Calculations on Cs3Rb(O2)2 (space group C2) with r2SCAN+rVV10 yield a mean refractive index change per unit pressure of 12.49 10⁻³ per GPa, a largest stress-optical coefficient of 19.8 per TPa, a maximum acousto-optical figure of merit n⁶p²/(ρv³) for longitudinal sound waves of 8.93 10⁻¹⁵ s³/kg and a largest Brillouin scattering figure of merit n⁷p²/ρv of 105.1 10⁻⁹ m² s/kg.
Calculations on orthorhombic OsTc2Ta2Zr (space group Cmmm) with PBEsol yield a ρ(300 K) with SOC for 8 nm × 8 nm wire of 18.1 uOhm cm.
With AMSET in r2SCAN with spin-orbit coupling, we obtain for trigonal Cu2CeP2 (space group P-3m1) (temperature: 600, carriers: holes, doping: 21) a p-type Seebeck coefficient S (AMSET, p = 10²¹ cm⁻³, T = 600 K) of 195 uV/K.
With r2SCAN, we obtain for tetragonal plumbous oxide (space group P4/nmm) an electron effective mass m* of 0.51 mₑ.
With PBEsol, we obtain for hexagonal Cu2Ca2K (space group P-6m2) an e-ph-limited resistivity at 300 K, minimised over current direction of 6.28 uOhm cm, a ratio of the resistivity along the least conductive direction to that along the most conductive of 1.38, a phonon-limited electrical resistivity at 77 K from the Ziman formula of 1.29 uOhm cm, a phonon-limited TCR at 300 K of 0.35 % per K, a Drude scattering time τ at 300 K of 38.3 fs and an unscreened plasma energy ħω_p calculated with the PBEsol functional of 4.30 eV.
Calculations on tetragonal Nd2Sb3Te (space group P4mm) with r2SCAN+rVV10 (remark: 4f moments left out) yield a net magnetic moment μ of 0.00 Bohr magnetons per atom.
Calculations on orthorhombic BiSrTlCl6 (space group Imm2) with r2SCAN+rVV10 yield an E_form of -1.75 eV/atom.
With PBE, we obtain for CaNb2As2P (space group P-3m1) an E_form of -0.80 eV/atom.
Calculations on tetragonal SnCuMg (space group P4/nmm) (wavelength: 633, thickness: 10) with PBEsol yield a lowest principal plasma energy of 4.94 eV, a R(633 nm) of 32 %, a −ε′/ε″ (633 nm) of 0.00, a L* colour parameter of 77, a colour coordinate a* of -13 and a b* color value (+ yellow, − blue) of -13.
Calculations on orthorhombic barium difluoride (space group Pnma) with r2SCAN+rVV10 yield a mean refractive index change per unit pressure of 5.66 10⁻³ per GPa, a largest stress-optical coefficient of 1.3 per TPa, a maximum acousto-optical figure of merit n⁶p²/(ρv³) for longitudinal sound waves of 2.02 10⁻¹⁵ s³/kg and a largest Brillouin scattering figure of merit n⁷p²/ρv of 50.0 10⁻⁹ m² s/kg.
Calculations on CuTe2I (space group P21/c) with r2SCAN+rVV10 yield a net magnetic moment μ of 0.00 Bohr magnetons per atom.
Calculations on cubic Zr4Sb3 (space group I-43d) with a learned potential, which relaxed it where DFT didn't yield an average atomic volume at the MLIP-relaxed geometry of 22.39 Å3/atom, a ML-potential formation energy at its own relaxed geometry of -0.807 eV/atom and a distance to the convex hull for the structure optimised solely with a machine-learnt potential of 43 meV atom⁻¹.
With r2SCAN, we obtain for orthorhombic MoPoTe (space group Pnma) an ε(0) of 16.8.
Calculations on RaCd2As2 (space group I4/mmm) with r2SCAN yield a net magnetic moment μ of 0.00 Bohr magnetons per atom.
With r2SCAN+rVV10, we obtain for monoclinic BaHSBr (space group Cm) a net magnetic moment μ of 0.00 Bohr magnetons per atom.
With HSE06, we obtain for monoclinic K4Li3Be3BF16 (space group Cc) a calculated smallest valence-to-conduction band separation at the same k-point of 9.03 eV.
With r2SCAN, we obtain for orthorhombic indium oxide hydroxide (space group Pmn2_1) a max. k_t² of 5.5 %, a maximum longitudinal piezoelectric strain coefficient of 4.9 pC/N, an e33,max of 1.09 C/m², a maximum piezoelectric voltage constant g33 of 51.0 mV m/N, a hydrostatic piezoelectric charge coefficient of 4.7 pC/N and a maximum shear-mode piezoelectric charge coefficient of 5.7 pC/N.
With r2SCAN, we obtain for monoclinic Al2Th2C3 (space group C2/m) a spin polarization P of the electric current (P < 0 for minority spin) of 0.0 %, a minimum plasma frequency over all directions of 1.29 eV, a maximum directional plasma frequency ωp,max of 1.98 eV, an electron mean free path–resistivity product λρ_0 of 65.9 10⁻¹⁶ Ω m², a best-axis resistivity scaling figure of merit ρ0 × λ of 43.0 10⁻¹⁶ Ω m² and a ρλ figure of merit along the least favorable axis of 109.8 10⁻¹⁶ Ω m².
Calculations on triclinic SnCa2Sr3S6 (space group P1) (gap: G0W0) with the Bethe-Salpeter equation (on r2SCAN's bands) yield an energy difference ΔE between the lowest bright exciton and the lowest singlet state of 0.000 meV and an E(first non-dark singlet) − E(S1) of 0.000 meV.
Calculations on NaTl3Se4 (space group I422) with r2SCAN+rVV10 yield an ε(0) of 30.5.
Calculations on rhombohedral MgLi2B4 (space group R-3m) with r2SCAN yield a volume per atom of 11.0 Å3/atom.
Calculations on orthorhombic KLiZnN12 (space group I222) with r2SCAN yield a net magnetic moment μ of 0.00 Bohr magnetons per atom.
Calculations on Ho3Rh2Ge3 (space group Cmcm) with r2SCAN+rVV10 yield an E_form of -1.06 eV/atom.
Calculations on Lu4RhI5 (space group C2/m) with r2SCAN+rVV10 yield an E_form of -1.22 eV/atom.